- CH$_{2}$ adsorbed on the Al-terminated θ-CuAl$_{2}$(001) surface: RPBE//rev-vdW-DF2 (remark: the same calculation in rev-vdW-DF2 missed its lab check) formation energy ΔE$_{f}$ with respect to gaseous CH$_{4}$ and H$_{2}$ 0.57 eV
- isolated neutral Ne–Re diatomic system, lowest state found, impact parameter b = 0, vs. E$_{cm}$: scalar-relativistic ωB97M-V (remark: not checked against measurements; lacks spin-orbit coupling, which matters here) minimum internuclear distance at a collision energy of 1 eV 2.195 angstrom, minimum internuclear distance at a collision energy of 3 eV 1.841 angstrom, minimum internuclear distance at a collision energy of 10 eV 1.503 angstrom, minimum internuclear distance at a collision energy of 30 eV 1.233 angstrom, minimum internuclear distance at a collision energy of 100 eV 0.950 angstrom